Calculated properties

| crystal | space group | case | method | result | experiment |
|---|---|---|---|---|---|
| (10$\bar{1}$1) Ag$_{4}$Se$_{5}$Sn$_{2}$ surface | R$\bar{3}$m | thickness t = 3.6 Å | r2SCAN | mean density of states in a window of roughly ±0.2 eV centred on E$_{F}$ 0.613 states/eV per atom | - |
| silica (SiO$_{2}$) | P1 | - | PBEsol | formation enthalpy -2.84 eV/atom | SiO2 (phase not stated): formation enthalpy = -217.7 kcal/mol (298 K, crystalline) |